{"compound": "(001)-oriented ordered Hf0.5Ti0.5O2 surface", "space_group": "P2/c", "system": "film thickness 7.7 Å", "method": "GGA-PBE", "⟨dNN⟩ [Å]": 1.949, "height difference between the highest and lowest nuclei in the film [Å]": 6.098, "shortest nearest-neighbor distance [Å]": 1.842}
{"compound": "BiSb3Se2Te4", "space_group": "Cm", "system": "sheet, 1 layer", "method": "PBE+D3(BJ)", "⟨dNN⟩ [Å]": 2.981, "out-of-plane distance between the outermost atoms [Å]": 7.152, "a-axis length [Å]": 4.188, "lattice parameter b [Å]": 7.267}
{"compound": "(100)-oriented ordered PdGe0.5Si0.5 surface", "space_group": "Pmn21", "system": "film thickness 7.0 Å", "method": "GGA-PBEsol", "⟨dNN⟩ [Å]": 2.408, "height difference between the highest and lowest nuclei in the film [Å]": 5.263, "shortest nearest-neighbor distance [Å]": 2.344}
{"compound": "(010)-oriented AlGaTlP3 surface", "space_group": "Imm2", "system": "film thickness 6.0 Å", "method": "GGA-PBE", "⟨dNN⟩ [Å]": 2.424, "height difference between the highest and lowest nuclei in the film [Å]": 4.659, "shortest nearest-neighbor distance [Å]": 2.363}
{"compound": "AlGaO3", "space_group": "R-3", "system": "(0001) surface, 8.8 Å film", "method": "GGA-PBEsol", "⟨dNN⟩ [Å]": 1.855, "height difference between the highest and lowest nuclei in the film [Å]": 6.869, "shortest nearest-neighbor distance [Å]": 1.775}
{"compound": "MnFeGe4", "space_group": "I422", "system": "(100) surface, 5.9 Å film", "method": "GGA-PBE", "⟨dNN⟩ [Å]": 2.452, "height difference between the highest and lowest nuclei in the film [Å]": 4.374, "shortest nearest-neighbor distance [Å]": 2.425}
{"compound": "(010)-oriented ordered Sn0.5Ge0.5Te surface", "space_group": "Cm", "system": "film thickness 8.6 Å", "method": "GGA-PBEsol", "⟨dNN⟩ [Å]": 2.819, "height difference between the highest and lowest nuclei in the film [Å]": 6.656, "shortest nearest-neighbor distance [Å]": 2.765}
{"compound": "(010)-oriented CsI3 surface", "space_group": "Pnma", "system": "film thickness 10.2 Å", "method": "GGA-PBEsol", "⟨dNN⟩ [Å]": 3.129, "height difference between the highest and lowest nuclei in the film [Å]": 6.903, "shortest nearest-neighbor distance [Å]": 2.883}